{"compound": "Ga2TeSe", "space_group": "P63mc", "method": "rev-vdW-DF2", "energy of formation [eV per atom]": -0.42}
{"compound": "orthorhombic GeO3Ti", "space_group": "Amm2", "method": "MS2", "volume [Å³ per atom]": 12.0}
{"compound": "AlB2N2Sb", "space_group": "P3m1", "method": "OFR2", "remark": "doubtful: it includes the strain energy of another functional's geometry", "energy of formation [eV per atom]": -0.06}
{"compound": "triclinic S4Se2Sn2W", "space_group": "P1", "system": "Cm order", "method": "rVV10", "volume [Å³ per atom]": 24.2}